First-principles data

r2SCAN gives the La<sub>3</sub>Zn<sub>4</sub>Ga<sub>4</sub> (001) surface (space group Immm, orthorhombic) an E<sub>surf</sub> of 1.09 J/m2. r2SCAN+rVV10 gives a (20-21) slab of CsMgBr3 (space group P6_3/mmc, no. 194) an E<sub>surf</sub> of 0.27 J/m2. r2SCAN+rVV10 predicts that the (110) surface of zinc-blende ZnS (space group F-43m) has an E<sub>surf</sub> of 0.69 J/m2. r2SCAN predicts that the (110) surface of marcasite-type RuAs2 (space group Pnnm) has an E<sub>surf</sub> of 1.59 J/m2.